formula & system & functional & remark & quadrupole interaction constant C_Q of the ⁷¹Ga nucleus [MHz] \\
\hline
non-crystalline InGaZnO$_4$ & Ga atom (bonded to 4 O; 3.52 Å from the defect) at interstitial H (charge +1; as a hydroxyl; nearest metals Zn at 2.5 Å, Ga at 2.5 Å, In at 2.6 Å, In at 3.4 Å and In at 3.4 Å) & HSE06 on r2SCAN geometries & such values missed their lab check; a learned potential made the glass & -11.9 \\